{"compound": "amorphous Ta2O5 surface with an OH density of 4.7 nm⁻²", "system": "reaction O-H* + Mo(NMe2)4 → O-Mo(NMe2)3* + HNMe2 (with further changes of bonds; Mo(NMe2)4 = tetrakis(dimethylamido)molybdenum), 1.27 nm² cell", "method": "r2SCAN+rVV10", "remark": "not checked against measurements; one patch of a glass that a learned potential made; other bonds change too; the path was followed in a higher electronic state; the slab has a lower form", "reaction energy (from the separated reactants to the adsorbed products) [eV]": -3.54, "desorption energy of the gaseous product [eV]": 0.93}
{"compound": "an isolated pair of neutral Se and Sn atoms", "system": "lowest electronic state found, relative to the separate atoms", "method": "scalar-relativistic CCSD(T)", "remark": "not checked against measurements", "interaction energy (0.35 Å apart) [eV]": 6899.7, "interaction energy (0.4 Å apart) [eV]": 4887.1, "interaction energy (0.8 Å apart) [eV]": 513.1, "interaction energy (0.9 Å apart) [eV]": 312.0, "interaction energy (1 Å apart) [eV]": 192.6, "interaction energy (1.1 Å apart) [eV]": 121.6}
{"compound": "tungsten disilicide", "space_group": "No. 139", "system": "C11b structure, under a constant hydrostatic pressure of 8 GPa, in shear on (110) along [1-11], other stresses relaxed, stress and strain counted from the hydrostatic state", "method": "DFT-r2SCAN", "strain enthalpy (at 1.4% shear strain) [meV/atom]": 1.8, "strain enthalpy (at 3.5% shear strain) [meV/atom]": 10.9, "strain enthalpy (at 7% shear strain) [meV/atom]": 43.1, "strain enthalpy (at 10.5% shear strain) [meV/atom]": 94.8, "strain enthalpy (at 14% shear strain) [meV/atom]": 162.8, "strain enthalpy (at 17.5% shear strain) [meV/atom]": 243.6}
{"compound": "surface formed by adsorbing HBr on bare InP(110) at an areal density of 0.7 nm⁻²", "system": "reaction HBr(g) → HBr(surface, split or whole), 1.47 nm² cell", "method": "(RPA+rSE)@PBEsol//r2SCAN+rVV10", "remark": "r2SCAN+rVV10 missed its lab check on metals", "mean reaction energy (from zero up to this coverage) [eV]": -1.67}
{"compound": "CH2OH(ads) → HCHO(ads) + H(ads) on Al-terminated γ-TiAl(110)", "method": "optB88-vdW//rev-vdW-DF2", "remark": "not checked against measurements", "reaction energy (each species adsorbed separately) [eV]": -1.53}
{"compound": "missing O atom with F added, near the boundary of amorphous HfO2 on amorphous InGaZn4O7", "system": "0.1 Å into the amorphous InGaZn4O7 from interface 2", "method": "HISS", "remark": "one site in one model; a lower structure may be missing; not checked against measurements", "passivation reaction energy (negative if exothermic) exchanging atoms with F2 molecules (Fermi level at mid-gap of amorphous InGaZn4O7) [eV]": -3.36, "passivation reaction energy (negative if exothermic) from HF, releasing 1/2 H2 (Fermi level at mid-gap of amorphous InGaZn4O7) [eV]": -0.32}
{"compound": "2×1-reconstructed Si(001) with all other surface sites terminated by Cl", "system": "reaction C2H4(g) → C2H4* (addition to dangling bonds; one C atom bonds to each site) at the two atoms of one dimer (bare Si and bare Si), 2.36 nm² cell", "method": "transition-state theory on HSE06-D3(BJ)//r2SCAN+rVV10", "remark": "r2SCAN+rVV10 missed its lab check on barriers", "log10 of the rate constant of crossing the barrier in s⁻¹ (from the adsorbed state, 400 °C)": 12.0, "log10 of the rate constant of crossing the barrier in s⁻¹ (from the adsorbed state, 600 °C)": 12.1, "log10 of the rate constant of crossing the barrier in s⁻¹ (from the adsorbed state, 800 °C)": 12.1, "log10 of the rate constant of crossing the barrier in s⁻¹ (from the adsorbed state, 1000 °C)": 12.2}
{"compound": "encounter complex for gas-phase conversion of SiCl(CH3)3 and AlH3 into SiHCl(CH3)2 and AlH2(CH3) by ligand exchange", "system": "singlet", "method": "PW6B95-D3(BJ)//ωB97X-D3(BJ)", "remark": "not checked against measurements", "enthalpy at 298 K relative to the separated reactants [kJ/mol]": -49.1}
{"compound": "NaCl-type GaN with 4.17% Ca and 4.17% Hf substitution on the cation sublattice", "system": "stress-free, one quasi-random Ga44Ca2Hf2N48 cell", "method": "DFT (LDA)", "remark": "the same calculation in r2SCAN+rVV10 missed its lab check", "energy relative to the wurtzite phase [meV per formula unit]": 716.7}
{"compound": "aqueous oxidation of the Si-Si bond of SiH(OSiH3)2-SiH3 (a cluster model of silicon's native oxide) by peracetic acid", "system": "3 further explicit waters, etchant at 1 mol/L, multistep oxidation", "method": "PBE0-D3(BJ)/SMD//B3LYP-D4", "remark": "this method missed its lab check", "Gibbs energy of the reactant complex relative to the separated reactants (25 °C) [kJ/mol]": 28.1, "Gibbs energy of the first transition state relative to the separated reactants (Si-O forms and 2 H transfers, 25 °C) [kJ/mol]": 64.3, "Gibbs energy of the intermediate relative to the separated reactants (adduct, 25 °C) [kJ/mol]": 63.9, "Gibbs energy of the second transition state relative to the separated reactants (Si-O forms, Si-Si breaks, O-O breaks and 2 H transfers, 25 °C) [kJ/mol]": 72.0, "Gibbs energy of the product complex relative to the separated reactants (25 °C) [kJ/mol]": -505.5}
{"compound": "HfO2 (polar orthorhombic Pca2₁) doped with Sr on 3.12% of the cation sublattice and charge-balanced by vacancies on 1.56% of O sites", "system": "(111) film at +2% biaxial strain, one quasi-random Hf31SrO63 cell, uniform polarization reversal with the polar and spacer layers swapping roles", "method": "r2SCAN+rVV10", "remark": "this method missed its lab check; another path to the same state is lower; real films switch at far lower fields", "intrinsic coercive field from the path's steepest slope (forward) [MV/cm]": 13.1, "intrinsic coercive field from the path's steepest slope (backward) [MV/cm]": 12.9}
{"compound": "In-Ga-O in the amorphous phase (In:Ga at. ratio 3:1)", "system": "In atom (bonded to 6 O; 3.88 Å from the defect) at an O vacancy (charge +2; the missing O was bonded to 4 In and 1 Ga; nearest metals Ga at 2.2 Å, In at 2.2 Å, In at 2.4 Å, In at 2.5 Å and In at 2.6 Å)", "method": "LAK on r2SCAN geometries", "remark": "such values missed their lab check, which had only other elements; a learned potential made the glass; includes a lasting rearrangement of the glass", "quadrupole coupling C_Q of ¹¹⁵In [MHz]": 228}
{"compound": "rearranged fluorinated β-Ga2O3(010) surface (terminal and bridging F) at an adsorbed HF coverage of 1.5 nm⁻²", "system": "removal of one surface atom as H2O(g), 1.37 nm² cell", "method": "r2SCAN+rVV10", "remark": "not checked against measurements; a rebuilt layer, which a real surface needn't reach; an upper bound", "removal energy (at the easiest site found, with any ligands taken from the surface) [eV]": 1.73}
{"compound": "gas-phase ion-pair process e⁻ + Hf(OH)3 → Hf(OH)2⁺ + OH⁻ + e⁻", "method": "CCSD(T)//ωB97X-D3(BJ)", "remark": "not checked against measurements", "thermochemical threshold energy at 0 K [eV]": 10.29}
{"compound": "reaction Si2H6* → 2 SiH3* on Ni/Si-terminated NiSi(111) precovered with 2.6 Si per nm²", "system": "1.16 nm² cell", "method": "rev-vdW-DF2", "remark": "this method missed its lab check on clean surfaces' barriers; it binds differently on the clean surface", "energy of the transition state less that on the clean surface, both relative to the gas [eV]": 0.20}
{"compound": "gaseous Ni(CO)2(CNMe)", "system": "name: dicarbonyl(methyl isocyanide)nickel", "method": "ωB97M-V without VV10//ωB97X-D3(BJ)", "remark": "not checked against measurements", "mean static electronic polarizability [Å³]": 14.4}
{"compound": "Mg/Si co-substituted wurtzite AlN with cation-site fractions of 8.33% Mg and 8.33% Si", "system": "(0001) film at 0% biaxial strain, one quasi-random Al40Mg4Si4N48 cell", "method": "r2SCAN+rVV10", "effective coordination number of N": 3.8, "mean bond length of N [Å]": 1.880}
{"compound": "gas-phase reaction MoO2Br2 + HOSiH2OSiH2OH → MoO(OSiH2OSiH2OH)(OH)Br2", "system": "second reactant: a molecular model of a pair of neighbouring silanols; surface modeled: silica", "method": "PW6B95-D3(BJ)//ωB97X-D3(BJ)", "remark": "not checked against measurements; the new group bends back onto the metal, which a surface may not allow", "reaction enthalpy at 298 K [kJ/mol]": -54.0}
{"compound": "anatase TiO2(101) after O-to-F exchange of 3.4 O atoms/nm² (2 F per O removed), starting from the clean surface", "system": "1.16 nm² cell", "method": "r2SCAN+rVV10", "shift of the vacuum level from the unmodified surface (against the potential deep in the slab) [eV]": 1.35}
{"compound": "non-crystalline InGaZnO4 formed by cooling at 270 kelvin per picosecond", "system": "O atom (bonded to 2 In and 1 Ga; 2.80 Å from the defect) at an O vacancy holding one H (charge +1; as H on metal; the missing O was bonded to 2 In and 1 Ga; nearest metals Ga at 1.9 Å, In at 2.1 Å, In at 2.5 Å, Ga at 3.5 Å and In at 3.5 Å)", "method": "DFT-r2SCAN", "remark": "not checked against measurements; a learned potential made the glass; without the cell's charged background, about 0.2 eV higher per unit of positive charge; with the core hole its sign may differ", "initial-state O 1s binding-energy shift (relative to its element's mean in the defect-free film) [eV]": -0.16, "initial-state O 1s binding-energy shift (relative to the same atom without the defect) [eV]": 0.15}
{"compound": "alpha-alumina", "system": "copper in an interstitial position (Cu_{i}), charge +3, spin 1, about S6 symmetry, nucleus: Al with 6 O at 1.80 to 1.98 Å, 2.28 Å from the atom with the most spin, mean of 2 alike", "method": "r2SCAN on HSE06 geometries", "remark": "the isotropic part lacks core polarization", "isotropic ²⁷Al hyperfine coupling a [MHz]": -4.71, "axial ²⁷Al hyperfine coupling b (A∥ = a + 2b) [MHz]": 0.66}
{"compound": "niobium", "space_group": "No. 229", "system": "unsupported 0.7-nm-thick nanosheet with (110) faces, made, 3 atomic layers", "method": "PBEsol on rescaled r2SCAN geometries", "density of states at the Fermi level [states/(eV atom)]": 1.26}
{"compound": "the gas-phase dissociation W(C2H4)(CO)5 → W(C2H4)(CO)4 + CO", "method": "r2SCAN-D4//ωB97X-D3(BJ)", "remark": "not checked against measurements", "bond dissociation energy at 0 K [eV]": 1.72}
{"compound": "bare C54-TiSi2(001)", "system": "C atom (bonded to 3 H and C; one of 2 alike) of intact adsorbed iPrOH, coverage 0.64 per nm²", "method": "r2SCAN ΔSCF on r2SCAN+rVV10 geometries", "remark": "not checked against measurements; the thin slab distorts; the surface is metastable, as it has a lower form", "initial-state part of the C 1s shift (relative to C bonded to 3 H and C in gaseous iPrOH, after adding the adsorbate-free surface's work function) [eV]": 0.95}
{"compound": "cyclo[C(CH2CH3)CH2CH2CHCH]* on Ir(111)", "method": "rev-vdW-DF2", "shortest bond from adsorbate C to surface Ir [Å]": 2.13, "longest C-C bond length within the adsorbate [Å]": 1.54}
{"compound": "V(100) substrate with a pseudomorphic Pd coating", "system": "1 monolayer", "method": "r2SCAN+rVV10", "remark": "the slab's magnetism may be an artefact", "work function [eV]": 4.58, "shortest distance from the first layer to substrate V [Å]": 2.60, "Bader charge per atom of the first layer [e]": -0.67, "magnitude of the top layer's Hirshfeld spin moment per atom [μB]": 0.00, "top layer's d-band centre relative to the Fermi level [eV]": -2.81}
{"compound": "an isolated pair of neutral Ge and Ir atoms", "system": "lowest electronic state found, head-on collision, by centre-of-mass energy", "method": "scalar-relativistic Hartree-Fock", "remark": "not checked against measurements; lacks spin-orbit coupling, which matters here", "distance of closest approach (at 1 eV) [Å]": 1.877, "distance of closest approach (at 3 eV) [Å]": 1.793, "distance of closest approach (at 10 eV) [Å]": 1.613, "distance of closest approach (at 30 eV) [Å]": 1.398, "distance of closest approach (at 100 eV) [Å]": 1.143, "distance of closest approach (at 300 eV) [Å]": 0.904}
{"compound": "gas-phase protonolysis TS for Ga(C2H5)3 + HCl → Ga(C2H5)2Cl + C2H6", "system": "singlet path", "method": "ωB97X-D3(BJ)", "H-C distance (forming bond) [Å]": 1.59, "H-C Mayer bond order (forming bond)": 0.22}
{"compound": "slab model of the tetragonal Hf0.5Zr0.5O2 (101) surface (P42/nmc, free-standing, 6 cation layers)", "system": "indexed on a 3.6 × 3.6 × 5.2 Å cell, Hf and Zr in alternate planes, bare, doped with 2 Y for Hf and 1 O vacancy per 45 Å² cell, dopants in the outermost cation layer", "method": "PBEsol on r2SCAN+rVV10 geometries", "remark": "not checked against measurements; the doped film is only metastable", "solution energy (taking up bixbyite Y2O3 and giving off monoclinic HfO2) [eV per Y]": -0.780, "change on doping in the vacuum-level step (face near the dopants minus far face) [eV]": -0.15}
{"compound": "single gas-phase pair of neutral Nb and Mo atoms", "system": "lowest electronic state found, classical scattering by the repulsive part of the potential, by centre-of-mass energy", "method": "scalar-relativistic MP2", "remark": "not checked against measurements; less sure, as one determinant describes the pair poorly; far from CCSD(T), as second order isn't enough", "momentum-transfer cross section (at 100 eV) [Å²]": 4.34, "momentum-transfer cross section (at 300 eV) [Å²]": 2.97, "momentum-transfer cross section (at 1000 eV) [Å²]": 1.73, "momentum-transfer cross section (at 3000 eV) [Å²]": 0.905}
{"compound": "an adlayer of NO on Si-terminated PtSi(011) (axes b < a < c)", "system": "1.58 nm² cell", "method": "RPBE//rev-vdW-DF2", "remark": "not checked against measurements", "mean adsorption energy per adsorbate (negative if bound) (0.6 per nm²) [eV]": -0.83, "mean adsorption energy per adsorbate (negative if bound) (2.5 per nm²) [eV]": -0.74, "mean adsorption energy per adsorbate (negative if bound) (3.8 per nm²) [eV]": -0.75, "mean adsorption energy per adsorbate (negative if bound) (5.1 per nm²) [eV]": -0.73}
{"compound": "substrate-free ZrO2 film with a thickness of 8 cation layers, cut parallel to the (011) plane of the polar Pca21 crystal", "system": "polar axis c, with 1 × (3 O replaced by 2 N) on each face per 38 Å² cell", "method": "r2SCAN+rVV10", "remark": "not checked against measurements; it may have no barrier to the lower form; only metastable", "mean bond length of O bound to 2 cations (at the polarization's negative face) [Å]": 2.04, "mean Bader charge of O bound to 2 cations (at the polarization's negative face) [e]": -1.33, "mean bond length of O bound to 3 cations (at the polarization's negative face) [Å]": 2.13, "mean Bader charge of O bound to 3 cations (at the polarization's negative face) [e]": -1.33}